At the PET-MAD-S 1.6 (machine-learned potential) level, a neutral Nb-on-Hf antisite in HfNb3N4 in Imm2 (32-atom cell, from the pure elements) shows a ΔEf of 1.29 eV.
At the DFT-PBEsol level, neutral N at an interstitial site in Sc4Ir7Si6 in Im-3m (34-atom cell, from the pure elements) shows a ΔEf of 0.76 eV.
At the DFT (LDA) level, a neutral N vacancy (next to 1 Al) in YGaAl2N4 in P3m1 (32-atom cell, from the pure elements) (remark: doubtful: it includes the strain energy of another functional's geometry) shows a ΔEf of 4.19 eV.
According to DFT-PBE, neutral H at an interstitial site in TaMoSSe3 in P3m1 (24-atom cell, from the pure elements) (remark: doubtful: it includes the strain energy of another functional's geometry) has a ΔEf of -0.63 eV.